First-principles data

Ca<sub>6</sub>PAs<sub>3</sub> in R-3m, no. 166; GGA-PBEsol (remark: without LO-TO splitting); highest optical phonon frequency at Γ 266 1/cm